DFT results

DFT (r2SCAN) run on an O vacancy with added 2 F near the interface of amorphous HfO2 on amorphous InGaZnO4, 0.0 Å into the amorphous HfO2 from interface 1 (remark: one site in one model; includes a wider rearrangement of the stack; a lower structure may be missing; not checked against measurements) finished: E_B (bound if positive) relative to 2 separate interstitial F atoms at 5.5 Å in a-HfO₂, for E_F = E_VBM(a-InGaZnO₄) = -1.08 eV, E_B (bound if positive) relative to 2 separate interstitial F atoms at 5.5 Å in a-HfO₂, for E_F = E_midgap(a-InGaZnO₄) = 0.43 eV, E_bind (>0 if bound) with respect to 2 separate F_i at 5.5 Å inside a-HfO₂, E_F at the a-InGaZnO₄ conduction-band minimum = 0.86 eV